## antifluorite rubidium sulphide (No. 225), 4 GPa
DFT-LDA results
calculated bandgap: 2.2 eV